Simulation summary

monoclinic CsVSe₂ (C2/c) by DFT-HSE06 → net magnetic moment 0.5 μB/atom
tetragonal Fe₂Ga (I4/mcm) by SOGGA → net magnetic moment 1.5 μB/atom
cubic TiCu₃ (Pm3̄m) by DFT-PBEsol → net magnetic moment 0.2 μB/atom
tetragonal Lu₆CoRhNi₄ (I4/mmm) by vdW-DF-cx → net magnetic moment 0.0 μB/atom
cubic Gd₃YO (Pm3̄m), at p = 0.5 GPa by AM05 → net magnetic moment 4.3 μB/atom
rhombohedral Nb₂CoIr₃ (R3̄m) by AM05 → net magnetic moment 0.1 μB/atom
CsEuS2 (P63/mmc) by PBEsol+SOC → net magnetic moment 1.5 μB/atom
orthorhombic Sn₂V₂CGe₃ (Pmm2), cell parameters taken from Sn₂Si₂CGe₃ by DFT-r2SCAN → net magnetic moment 0.3 μB/atom
wolframite-type nickel(II) molybdate, -1.2% strain applied along the [100] axis by r2SCAN+rVV10 (remark: not the ground state) → net magnetic moment 0.3 μB/atom
monoclinic CrAu₄ (C2/m), +4.5% (001) biaxial strain by DFT-r2SCAN → net magnetic moment 0.0 μB/atom
tetragonal Fe₂Pd₃Au (P4/mmm) by WC → net magnetic moment 1.2 μB/atom
MnO (Cmc21) by PBEsol+U → net magnetic moment 0.0 μB/atom
triclinic InFeF₆ (P1̄), uniaxial ε_[112̄0] = -1.5%, ε_⊥ = 0 by DFT-PBEsol → net magnetic moment 0.0 μB/atom
ReFeB2 (Amm2) by HSEsol → net magnetic moment 0.8 μB/atom
orthorhombic CrAg₅ (Cmmm) by DFT-PBEsol (remark: doubtful: it relaxed to a cell whose proportions differ from the given one's by over 8%) → net magnetic moment 0.0 μB/atom
tetragonal LaTi₂SnC (P4/mmm) by WC → net magnetic moment 0.2 μB/atom
CuAu-I-type PtMn by TM → net magnetic moment 0.0 μB/atom
trigonal CaMn₂As₂ (P3̄m1), +3% (0001) biaxial strain by HISS (remark: not the ground state) → net magnetic moment 2.0 μB/atom
La2Mn2O3Te2 (I4/mmm) by TPSS → net magnetic moment 0.0 μB/atom
rhombohedral Na₃VH₆ (R3̄), cell parameters taken from Na₃CrH₆ by PBEsol+SOC → net magnetic moment 0.2 μB/atom
cubic Cr₄NiGaS₈ (F4̄3m) by DFT (LDA) → net magnetic moment 0.8 μB/atom
monoclinic HfVI₆ (C2/m), (0001)-plane biaxial strain: +1.5%, cell clamped out of plane by DFT (LDA) → net magnetic moment 0.0 μB/atom
antiperovskite Co₃InN by PBEsol+SOC → net magnetic moment 0.5 μB/atom
tetragonal Sc₂CoAg (P4/mmm) by DFT-r2SCAN (remark: doubtful) → net magnetic moment 0.2 μB/atom
orthorhombic V₂Al₃Zn₃ (C222) by DFT-PBEsol → net magnetic moment 0.0 μB/atom
Ni2In-type MnCoGe, +1.5% strain applied along the [112̄0] axis by DFT-PBEsol → net magnetic moment 0.9 μB/atom; vs experiment: unstrained MnCoGe (Ni2In type, P63/mmc): saturation moment per atom 0.9 μB
LiRuF6 (P312), +1% biaxial strain in the (11-20) plane by DD-PBE0 → net magnetic moment 0.4 μB/atom
rhombohedral RbErTe₂ (R3̄m), cell parameters taken from KErTe₂ by DFT-PBEsol → net magnetic moment 0.7 μB/atom
cubic FeRuRhGe (F4̄3m) by MS-PBEl → net magnetic moment 1.1 μB/atom
cubic HfVF₆ (Fm3̄m) by DFT-PBEsol → net magnetic moment 0.4 μB/atom
Co5Pd (P-3m1), at 5 GPa by DFT (LDA) → net magnetic moment 1.4 μB/atom
tetragonal Ni₂AuAg₃ (P4/mmm) by HISS → net magnetic moment 0.3 μB/atom